DFT results

formula & symmetry & case & method & result \\
\hline
Mo2CoNi2Si4 & P3m1 & - & MGGAC & density of states within about 0.2 eV of the Fermi level 0.441 states/eV per atom \\
CrAu$_5$ & Cmmm, #65 & ε = -3.6% along [010], all other strain components zero & DFT-PBEsol & density of states within about 0.2 eV of the Fermi level 0.438 states/eV per atom; spin polarisation near the Fermi level 3.14 %; largest spin moment on one atom 3.322 μB; uniaxial stress, positive in tension -7.548 GPa \\